Calculated properties

formula, system, functional, remark, "EB(Si 2p, with defect) − EB(Si 2p, same atom without defect) [eV]", initial-state component of the Si 2p CLS vs. the same atom in the defect-free cell [eV]
SiO2 on (11-20)-oriented SiC (4H polytype), "Si atom (bonded to 2 O at 1.76 to 1.79 Å, 1 C at 1.81 Å and 1 Si at 2.31 Å; 2.6 Å from the defect's centre; 0.8 Å into the amorphous SiO2 from the interface) at Si on C's site (charge +2; 0.3 Å into the 4H-SiC from the interface) in a stack", PBEsol ΔSCF on HSE06 geometries, atoms' shifts narrowly missed their lab check; one small model of the interface; includes a wider rearrangement of the stack; atoms move off their sites; the frozen core made Si's shifts 12% too large in test molecules; not converged with the cell's size, 1.44, 1.41